At the MS1 level, NbOBr3 (niobium oxytribromide) (space group Aem2) (cell parameters taken from VOBr3) shows a hole mass (harmonic mean over directions) of 2.327 m_e.

According to PET-OMat-S (machine-learned potential), intermetallic Ti5Cu3Ru2 (space group P3m1) (remark: without LO-TO splitting) has a top optical phonon of 253 cm-1.

At the GGA-PBEsol level, Cd4ZnS4Se (space group R3m) shows a hole mass (harmonic mean over directions) of 0.266 m_e.

According to PET-OMat-S (machine-learned potential), CuCrO4 (space group Cmcm) has a volume of 12.2 Å³/atom.

At the r2SCAN meta-GGA level, Zn7S3Se4 (space group Imm2) (-0.5% isotropic strain within the (001) plane) shows a lattice constant a of 3.903 Å, a lattice constant b of 27.36 Å, a lattice constant c of 5.565 Å, a density of 4.860 g/cm³, a mean distance to the nearest neighbour of 2.377 Å and a shortest distance from Se to its first shell of neighbours of 2.425 Å.

According to r2SCAN meta-GGA, tantalum iron germanide (Ta4Fe5Ge) (space group P4/mmm) (cell parameters taken from V4Fe5Ge) has a net moment of 0.40 μB/atom.

At the r2SCAN+D3(BJ) level, C12Cl8N4S2 (space group C2/m) shows a density of 2.094 g/cm³, a mean distance to the nearest neighbour of 1.493 Å, a lattice constant a of 9.965 Å, a lattice constant b of 6.614 Å, a lattice constant c of 13.19 Å and a β of the conventional cell of 91.48 °.

At the GGA-PBEsol level, HfTi2CrC4 (space group C2/m) shows a net moment of 0.14 μB/atom.

At the HSE06 hybrid DFT level, intermetallic V8Pt (space group I4/mmm) shows a calculated band gap of 0.00 eV.

According to r2SCAN meta-GGA, Cd3SeTe2 (space group P-3m1) has a volume of 26.4 Å³/atom.

At the PBEsol+DMFT level, intermetallic Fe3Ir3Co8 (space group Cmmm) shows a largest lasting moment of a d shell in the paramagnet of 1.763 μB, a largest instantaneous moment of a d shell of 2.382 μB and a mass enhancement of the quasiparticles of 2.282.

At the DFT-LDA level, RuCoPbO6 (space group P312) (-2.25% uniaxial strain along [0001]) shows a net moment of 0.00 μB/atom.

According to HSEsol+SOC, intermetallic Cr4Mg (space group I4/m) (cell parameters taken from Cr4Al) has a calculated band gap of 0.00 eV.

At the GGA-PBEsol level, Cs2HAuCl6 (space group I4/mmm) shows an energy of formation of -1.16 eV/atom.

According to WC, PbZn4S3Se2 (space group I-4m2) has a calculated band gap of 0.90 eV.

According to GGA-PBEsol, IrPdNi4Ge4Si2 (space group I4mm) (+0.8% isotropic strain within the (100) plane) has a density of states within about 0.4 eV of the Fermi level of 0.485 states/eV per atom, an energy relative to the unstrained cell of 1.411 meV/atom and a mean in-plane stress, positive in tension of 2.062 GPa.